Simulation summary

compound & symmetry & functional & G [GPa] & E-modulus [GPa] \\
\hline
orthorhombic yttrium antimonide & Cmcm & PBEsol & 25 & 67 \\
tetragonal SrRhGa2Al4 & P4/mmm & PBEsol & 50 & 126 \\
rhombohedral La2HgThO6 & R-3m & r²SCAN & 22 & 62 \\
monoclinic Si3As4O12 & C2 & r²SCAN+rVV10 & 21.8 & 52.5 \\
PbSb3OSe2S2F & C2/m & r²SCAN+rVV10 & 16 & 42 \\
cubic Ca2PtAg & Fm-3m & r²SCAN+rVV10 & 25 & 66 \\
hexagonal Pt4InBi2Te & P-6m2 & r²SCAN & 28 & 77 \\
LiLaPt2O4 & P42/mmc & r²SCAN & 58 & 153 \\